Simulation summary

| crystal | case | functional | remark | result |
|---|---|---|---|---|
| dissociation of Si(CH<sub>3</sub>)(OC(CF<sub>3</sub>)(CHC(CF<sub>3</sub>)(O)))* into SiOC(CF<sub>3</sub>)(CHC(CF<sub>3</sub>)(O))* and CH<sub>3</sub>* on the Ir(111) surface | - | RPBE//rev-vdW-DF2 | not checked against measurements | reaction energy with each species adsorbed separately 0.71 eV |
| BPSG oxide with atomic ratios B/Si = 3/14 and P/Si = 2/14 (simulation cell Si<sub>28</sub>B<sub>6</sub>P<sub>4</sub>O<sub>75</sub>) | reaction Si-O + HF → Si-F + H-O of one molecule with one Si-O bond, a single typical 1.62 Å bond between the attacked Si (bound to 4 O) and the leaving O (bound to 2 Si, bond angle 143°) | r²SCAN+rVV10 | this method missed its lab check on reaction energies; the glass is a bond-switching model | overall reaction energy from the free gas molecule and guest-free glass to the product (negative if downhill) -0.09 eV |
| reaction TiCp2* + H* → Ti(Cp)* + CpH* on N/Ti-terminated TiN(100) | - | rev-vdW-DF2 | this method puts whole depositions too far uphill | reaction energy with each species adsorbed separately 0.63 eV |
| hydroxylated m-ZrO<sub>2</sub>(-111), bridging OH coverage 4.5 nm⁻² | reaction O-H* + MoCl5 → O-MoCl4* + HCl at a full inhibitor layer of acetylacetone (enol) (bound by Hacac + OH* → C5H7O2* + H2O; 3.0 per nm²), slab cell with a surface area of 1.33 nm² | r²SCAN+rVV10 | not checked against measurements | energy of the separated products relative to the separated reactants 0.08 eV |
| Br-covered Ru(0001) (1.0 Br atoms per nm² on the terrace) | etch step *Ru + *Br → RuBr(g) (the Ru is an adatom, and takes Br from the terrace), A = 1.01 nm² per surface cell | RPBE//r²SCAN+rVV10 | not checked against measurements; a structure isn't fully relaxed; its electronic state is in doubt | reaction energy excluding product desorption 0.28 eV |
| otherwise hydrogen-covered silicon (001)-(2×1) surface | reaction SiH2* → Si* + H2(g) (elimination from an adsorbed fragment; the group's H leaves with one of its own H atoms) bridging the two atoms of one dimer (Si and Si), lateral cell area of 2.36 nm² | HSE06-D3(BJ)//r²SCAN+rVV10 with a CCSD(T) cluster correction | not checked against measurements | reaction energy including product desorption 1.63 eV; surface reaction energy excluding product desorption 1.60 eV; ΔE<sub>des</sub> of the gaseous product 0.04 eV |
| dissociation of SiFI2* into SiI2* and F* on Si-terminated hexagonal MoSi2(10-11) | - | RPBE//rev-vdW-DF2 | not checked against measurements; an adsorbate has partly split; the surface itself rearranges | reaction energy with each species adsorbed separately -0.23 eV |
| step in which adsorbed WCl<sub>2</sub> and adsorbed H react to give adsorbed WCl and adsorbed HCl on W(110) | - | optB88-vdW//rev-vdW-DF2 | this method puts whole depositions too far uphill | reaction energy with each species adsorbed separately 2.41 eV |